Within isotropic Eliashberg theory in PBEsol, lutetium zirconium germanide (LuZrGe) (No. 139) is found to have a superconducting transition temperature from isotropic Eliashberg theory of 2.7 K.